Computed values

With PBEsol+D3(BJ), we obtain for Sr2Ca2Zn2Bi3As in Cm (remark: doubtful: it includes the strain energy of another functional's geometry) an alloy formation enthalpy from the Cmc21 parent compounds SrCaZnAs2 and SrCaZnBi2 of 6.331 meV/atom.